Computed values

Compound & Case & Functional & Remark & Result \\
\hline
the reaction SiH3N(CH3)2* → SiH2N(CH3)2* + H* on Si-terminated tetragonal WSi2(112) precovered with 4.8 CH3 per nm² & 1.24 nm² cell & RPBE//rev-vdW-DF2 & the surface itself rearranges; the reactant is unbound in this method, so this means little & E$_{a}$ from the adsorbed reactant 2.29 eV \\
CCHC(CC)CC* dissociation into CCHCCC* and C2* on the Al/Ru-terminated RuAl(110) surface & - & r²SCAN+rVV10//rev-vdW-DF2 & the same calculation in rev-vdW-DF2 missed its lab check; the slab's lower magnetic state isn't used & E$_{a}$ from the adsorbed reactant 1.25 eV \\
decomposition of MoO$_{2}$Br$_{2}$* into MoO$_{2}$Br* and Br* over the Mo/Si-terminated (110) facet of MoSi$_{2}$ in its tetragonal phase & - & optB88-vdW//rev-vdW-DF2 & the same calculation in rev-vdW-DF2 missed its lab check; it probably has a faster way to split & E$_{a}$ from the adsorbed reactant 0.21 eV; apparent activation energy relative to the gas-phase reactant -3.77 eV \\
CH$_{3}$OH* dissociation to CH$_{3}$O* and H* on Ir(211) with 1.6 preadsorbed methylcyclopentadienyl groups per nm² & cell cross-section 1.82 nm^2 & RPBE//rev-vdW-DF2 & - & E$_{a}$ from the adsorbed reactant 0.45 eV; reverse activation barrier from the separately adsorbed products 1.12 eV \\
the reaction Rh(cod)(Cp)* → Rh(cyclo[CH2CH2CHCHCH2CHCHCH])(Cp)* + H* on Rh(211) precovered with 11.2 H per nm² & 1.78 nm² cell, cod: 1,5-cyclooctadiene & RPBE//rev-vdW-DF2 & an adsorbate's ring lies on the surface, and has nearly left its metal; the barrier may be too high, as the path starts above the reactants' lowest state; the reactant is unbound in this method, so this means little & E$_{a}$ from the adsorbed reactant 1.43 eV \\
the reaction Si3H8* → SiH3SiHSiH3* + H* on Si-terminated Mo3Si(110) precovered with 3.0 CO per nm² & 1.35 nm² cell & optB88-vdW//rev-vdW-DF2 & the same calculation in rev-vdW-DF2 missed its lab check on clean surfaces' barriers; it may split as it lands & E$_{a}$ from the adsorbed reactant 0.54 eV \\
reaction Mo(CH2CHCH2)Cp(CO)2* → Mo(CH2CCH2)Cp(CO)2* + H* on Mo(321) precovered with 6.6 CO per nm² & cell cross-section 1.67 nm^2 & optB88-vdW//rev-vdW-DF2 & the same calculation in rev-vdW-DF2 missed its lab check on clean surfaces' barriers; an adsorbate's ring lies on the surface, and has nearly left its metal; the barrier may be far too high, as the path may not begin at the reactant's lowest pose & E$_{a}$ from the adsorbed reactant 0.68 eV \\
Co(CH$_{2}$CHCH$_{2}$)(CO)$_{3}$(ads) → Co(CH$_{2}$CHCH)(CO)$_{3}$(ads) + H(ads) on CoSi$_{2}$(111) (Si termination, Cl precoverage 8.1 nm⁻²) & cell cross-section 1.49 nm^2 & r²SCAN+rVV10//rev-vdW-DF2 & the same calculation in rev-vdW-DF2 missed its lab check on clean surfaces' barriers; the surface itself rearranges; the barrier may be too high, as the path starts above the reactants' lowest state; the layer rearranges into a higher form than its reference, and a lower one may exist & E$_{a}$ from the adsorbed reactant 2.21 eV \\
surface step Cu(P(CH$_{3}$)$_{3}$)* → Cu* + P(CH$_{3}$)$_{3}$* on the Al/Cu-terminated η2-CuAl(001) surface (axes b < c < a) & - & optB88-vdW//rev-vdW-DF2 & the same calculation in rev-vdW-DF2 missed its lab check & E$_{a}$ from the adsorbed reactant 0.77 eV \\
reaction Cu(P(CH3)3)(acac)* → Cu(acac)* + P(CH3)3* on Al/Cu-terminated θ-CuAl2(101) & acac: acetylacetonate & rev-vdW-DF2 & this method missed its lab check & E$_{a}$ from the adsorbed reactant 0.26 eV; apparent activation energy relative to the gas-phase reactant -2.42 eV \\
RuO(CH$_{2}$CHCHCH$_{2}$)(ads) → Ru(CH$_{2}$CHCHCH$_{2}$)(ads) + O(ads) on Ru(10-15) at an O precoverage of 8.9 nm⁻² & cell cross-section 1.35 nm^2 & r²SCAN+rVV10//rev-vdW-DF2 & the same calculation in rev-vdW-DF2 missed its lab check on clean surfaces' barriers; the layer rearranges into a higher form than its reference, and a lower one may exist; the search may have missed a lower arrangement of the layer & E$_{a}$ from the adsorbed reactant 1.41 eV; reverse activation barrier from the separately adsorbed products 1.42 eV \\
cleavage of fluorine from surface-bound AlClF, with AlCl and F both staying adsorbed, on Ni$_{2}$Al$_{3}$(10-11) terminated by aluminum & - & r²SCAN+rVV10//rev-vdW-DF2 & the same calculation in rev-vdW-DF2 missed its lab check & E$_{a}$ from the adsorbed reactant 0.33 eV \\